[r²SCAN+rVV10] otherwise H-covered Si(110), band of the symmetric Si-H stretch of SiH2 bonded to Cl and Si (one mode per cell) at the reacting site after the step SiH2Cl2(g) → SiH2Cl* + Cl* (at two bonded surface atoms (bare Si and bare Si)), 1.3 nm² cell (remark: the product may have lower forms): ω_harm = 2222 cm^-1, anharmonic vibrational frequency in the Morse approximation = 2145 cm^-1, harmonic freq. (deuterated, H → D) = 1589 cm^-1
[rev-vdW-DF2] NH2-terminated α-cristobalite SiO2(101) (4.9 NH2/nm²), band of the bend of NH bonded to Hf and Si (one mode per cell) at the reacting site after the step N-H* + HfCl4 → N-HfCl3* + HCl, 1.6 nm² cell (remark: such values missed their lab check in r2SCAN+rVV10; one of several forms of this termination; the product may have lower forms): ω_harm = 1091 cm^-1